Calculated properties

Q: What does HISS give for the (11-20) surface of CoNiW2P4 (P-3m1) (8.2 Å film)?
A: The work function is 5.14 eV.

Task: estimate the r²SCAN+D3(BJ) result for a two-dimensional crystal of Ta2Mo3S10 (Cm, #8) (2 layers thick).
Answer: work function 6.06 eV

Task: estimate the DFT-r2SCAN result for the (11-20) surface of Al2B2P3Sb (R3m) (5.5 Å film).
Answer: work function 5.22 eV

Q: What does DFT-r2SCAN give for a thin film exposing the (11-20) face of Sc4PdZnGa2 (~9 Å thick ({110} of the parent cubic lattice))?
A: The work function is 3.67 eV.

Task: estimate the DFT-PBEsol result for the (0001) surface plane of Ca3Mg4 (P63/m, #176) (d_slab = 8.2 Å).
Answer: work function 3.32 eV

Q: What does DFT-PBEsol give for a thin film exposing the (110) face of MgPtIn (around 11 angstroms thick, outermost indium swapped out for lead)?
A: The work function is 4.09 eV.

Q: What does rMS-RPBEl give for the (001) surface plane of CrAl12 (Im-3, #204) (d_slab = 3.7 Å)?
A: The work function is 3.88 eV.

Q: What does DFT-PBEsol give for the (11-20) surface plane of dihafnium sulfide (P-3m1, #164) (d_slab = 6.8 Å)?
A: The work function is 3.47 eV.

Task: estimate the r²SCAN+SOC result for the (100) surface plane of BaPtPdIn2 (P4/nmm, #129) (d_slab = 9.5 Å) (remark: doubtful: the cells may differ in a second way, such as a distortion that only some of them made, so their differences needn't come from the stated change).
Answer: work function 3.44 eV

Task: estimate the DFT-HSE06 result for a thin film exposing the (010) face of ScAsTe (≈8-Å-thick layer with the outermost As substituted by Bi, indices in the ordered crystal's lattice basis) (remark: doubtful: this k-mesh is coarse for a metal).
Answer: work function 4.30 eV

Task: estimate the DFT (LDA) result for the (100) surface plane of Ti5Ge (Cmmm, #65) (d_slab = 3.9 Å).
Answer: work function 3.67 eV

Task: estimate the DFT-PBEsol result for the (001) surface plane of MgY2S3 (I4/mmm, #139) (d_slab = 8.2 Å) (remark: doubtful).
Answer: work function 2.01 eV

Q: What does DFT-r2SCAN give for the (101) surface of YGeS (P4/nmm) (17.2 Å film)?
A: The work function is 4.35 eV.

Task: estimate the DFT-HSE06 result for a thin film exposing the (110) face of MgZrZn2 (thickness ≈ 12 Å).
Answer: work function 4.35 eV

Q: What does r²SCAN+D3(BJ)-ATM give for the (100) surface plane of Ag2CuInS4 (I-4, #82) (d_slab = 11.2 Å)?
A: The work function is 5.52 eV.

Q: What does DFT (LDA) give for the (11-20) surface plane of Nb3V4Sn2 (P-3m1, #164) (d_slab = 6.7 Å)?
A: The work function is 4.22 eV.

Q: What does HISS give for the (101) surface of HfTi2Al4 (I4/mmm) (12.4 Å film)?
A: The work function is 4.54 eV.

Q: What does mTASK give for the (110) surface plane of Pd8SbSe2 (C2/m, #12) (d_slab = 7.7 Å)?
A: The work function is 4.11 eV.

Task: estimate the DFT-r2SCAN result for the (001) surface plane of ScMnGe (P4/nmm, #129) (d_slab = 13.4 Å).
Answer: work function 3.11 eV

Q: What does mTASK give for a thin film exposing the (110) face of HfPd2In (around 10 angstroms thick, outermost indium swapped out for magnesium)?
A: The work function is 3.64 eV.

Q: What does HISS give for the (110) surface plane of La3GaO (C2/m, #12) (d_slab = 12.4 Å)?
A: The work function is 2.32 eV.

Q: What does DFT-PBEsol give for the (110) surface of VNi2Al3 (P4/mmm) (3.9 Å film)?
A: The work function is 4.47 eV.

Q: What does DFT-HSE06 give for the (010) surface plane of Sr3Al2Ge2 (Immm, #71) (d_slab = 7.2 Å)?
A: The work function is 3.33 eV.

Task: estimate the DFT (LDA) result for the (101) surface of CaPd4Sn2 (I4/mcm) (8.7 Å film).
Answer: work function 4.20 eV